First-principles data

LDA gives Ga<sub>2</sub>GeTe<sub>4</sub> (#166) (+0.8% isotropic strain within the (0001) plane) a theoretical electronic band gap of 0.00 eV.
r2SCAN gives tetragonal CdCu<sub>2</sub>GeSe<sub>4</sub> (-2.4% isotropic strain within the (001) plane) an average volume per atom of 22.7 Å3/atom.